Simulation summary

When the initial uptake of TiBr4 after the inhibitor (dimethylamino)trimethylsilane (100 Pa; a full layer wherever it stays) on Cu(111) (bare) versus SiOCH, represented by methylated amorphous SiO2 with 2.8 Si–CH3 and 1.4 OH per nm² (precursor at 10 Pa) is calculated with transition-state theory on rev-vdW-DF2//r2SCAN+rVV10 (no better than guessing on published processes) (remark: this method missed its lab check on sticking probabilities; first steps on ideal surfaces, not a film's selectivity; one patch of a glass that a learned potential made; the limits are for a further step that takes 1 s or no time; the slab may have a lower form; this approach missed its lab check on selectivity; uptake on Cu(111) is rough), the lower bound on log10(r_uptake on Cu(111) / r_uptake on SiOCH) at 250 °C is 4.9, the lower bound on log10(r_uptake on Cu(111) / r_uptake on SiOCH) at 400 °C is 1.1, the lower bound on log10(r_uptake on Cu(111) / r_uptake on SiOCH) at 550 °C is -1.4, the upper estimate of log10 of the uptake rate on Cu(111) relative to SiOCH at 250 °C is 9.3, the upper estimate of log10 of the uptake rate on Cu(111) relative to SiOCH at 400 °C is 8.1 and the upper estimate of log10 of the uptake rate on Cu(111) relative to SiOCH at 550 °C is 7.3.